Calculated properties

Zn–O scission by HF2⁻(aq) in a cluster model of In, Ga, Zn or Sn oxide such as IGZO or ITO (Zn(OH)(H2O)2–OGa(OH)2(H2O)), 3 further explicit waters, etchant at 1 mol/L, an alternative to the lowest path found, a path on which the metal first binds the new group / r2SCAN-D4/SMD//B3LYP-D4 (remark: this method missed its lab check; the metal has fewer neighbors than in many solids, so may react far more easily than its film; the metal may hold too few waters; ωB97M-V's barriers on metals are below measured ones; forms with a further bridge, which can be much lower, were left out) / free energy of activation ΔG_act (25 °C, max. rise from reactants or any prior minimum): 33.9 kJ/mol
CH3CH(CH3)OH(ads) on Rh(111) with an initial acetylacetonate coverage of 1.9 per nm², 1.57 nm² cell, acac: acetylacetonate / r2SCAN+rVV10//rev-vdW-DF2 (remark: the same calculation in rev-vdW-DF2 missed its lab check on clean surfaces; the slab's lower magnetic state isn't used) / energy of adsorption (negative = exothermic): -1.33 eV
AlI on Al/Co-terminated CoAl(110) with 5.5 preadsorbed P atoms/nm², 0.91 nm² cell / rev-vdW-DF2 (remark: this method missed its lab check on clean surfaces; the program warned about an electronic state) / energy of adsorption (negative = exothermic): -2.95 eV / change in adsorbate binding energy from the clean surface (positive = weakened, negative = strengthened): 0.13 eV
monoclinic ZrO2 in P21/c, Mo on Zr's site, charge +1, spin 1/2, about C1 symmetry, nucleus: Zr with 7 O at 2.05 to 2.27 Å, 3.43 Å from the atom with the most spin / HSE (remark: not checked against measurements) / quadrupolar coupling constant of ⁹¹Zr: -26.8 MHz / EFG asymmetry (V_xx − V_yy)/V_zz: 0.46
Pd2Al3 in P-3m1, no. 164, self-supporting film (orientation (0001), thickness 2.06 nm), 20 atomic layers, both faces Al-terminated and cut 1.02 Å above the next Pd layer, 300 K, current along [11-20] / PBEsol on rescaled r2SCAN geometries (remark: not checked against measurements) / ballistic conductance per unit width for a Fermi level shift of -0.2 eV: 14.9 G₀/nm / ballistic conductance per unit width for a Fermi level shift of -0.1 eV: 14.1 G₀/nm / ballistic conductance per unit width for a Fermi level shift of +0.1 eV: 13.9 G₀/nm / ballistic conductance per unit width for a Fermi level shift of +0.2 eV: 14.0 G₀/nm
aqueous [Mn(C3H4N2)2(H2O)5]²⁺, pentagonal bipyramidal, sextet, ligand bound by 2 ring N, protonated at ring N ×2; ligand, in any protonation state: pyrazole / B3LYP-D4/C-PCM with no outer waters / Mn–N(ring) distance: 2.177 Å / r_min(Mn–O_water): 2.308 Å / longest Mn–water bond distance: 2.394 Å
reaction Ni(CH2CHCH2)(Cp)* → Ni(Cp)* + CH2CHCH2* on Ni/Si-terminated NiSi(010) (axes b < a < c) / rev-vdW-DF2 / breaking Ni-C bond distance at the TS: 2.14 Å / magnitude of the TS imaginary frequency with the slab atoms held fixed: 59 cm^-1 / transition-state net Bader charge of the adsorbate: -1.34 e / zero-point vibrational energy correction to the forward reaction barrier: -0.01 eV
HfO2/SiO2 on Si(001), Hf atom (bonded to 6 O at 2.02 to 2.31 Å; 2.2 Å from the defect's centre; 1.3 Å into the amorphous HfO2 from the SiO2/HfO2 interface nearest the channel's upper face) at an O vacancy (charge +2; 0.1 Å into the amorphous HfO2 from the SiO2/HfO2 interface nearest the channel's upper face) in a stack / HSE06 ΔSCF (remark: atoms' shifts narrowly missed their lab check; one small model of the interface; includes a wider rearrangement of the stack; atoms move off their sites; a final state kept from drawing electrons into an empty level; the frozen core made Hf's shifts 21% too large in test molecules) / core-level shift (CLS) of Hf 4f from its mean binding energy inside the pristine (defect-free) amorphous HfO2: 0.37 eV
monoclinic HfO2 in P21/c, Al on Hf's site next to interstitial Li, charge +1, spin 1/2, about C1 symmetry / r2SCAN on HSE06 geometries / total aluminum spin population: -0.01 electrons / total hafnium spin population: -0.01 electrons / total lithium spin population: 0.00 electrons / total oxygen spin population: 1.02 electrons
WO2Cl2(ads) → WO2Cl(ads) + Cl(ads) on WSi2(112) (tetragonal, Si termination, W precoverage 18.5 nm⁻²), 1.24 nm² cell / harmonic transition-state theory on rev-vdW-DF2 (remark: this method missed its lab check on clean surfaces' barriers; the surface itself rearranges; the layer is metastable; may be too fast, as any rise to the separated fragments isn't counted) / log10 of the probability of reaction per surface impingement from the gas at 300 °C: 0.0
HCOOH adsorbed on Mo(110) precovered with 2.3 acac per nm², 1.75 nm² cell, acac: acetylacetonate / optB88-vdW//rev-vdW-DF2 (remark: the same calculation in rev-vdW-DF2 missed its lab check on clean surfaces; the layer has a lower arrangement that the search missed) / energy of adsorption (negative = exothermic): -1.24 eV
Cu3Al in Pmmn, free-standing 0.77 nm diameter [010] nanowire, with the a axis shorter than b, 20 atoms per repeat, as Al5Cu15, 300 K, current along the wire / RPBE on rescaled r2SCAN geometries (remark: not checked against measurements) / conductance in the ballistic limit: 5.68 G₀ / ballistic conductance per unit cross-sectional area: 0.898 ×10¹⁵ S/m² / per-area ballistic conductance ratio (G/A)/(G/A)_bulk: 0.942 / CRTA conductivity divided by the bulk value at identical τ: 0.630